DFT-LDA gives In5Ga3As8 [Pm] (remark: doubtful: it includes the strain energy of another functional's geometry) a total energy with respect to the Pmm2 configuration with 38% unlike-atom pairs of 3.998 meV/atom.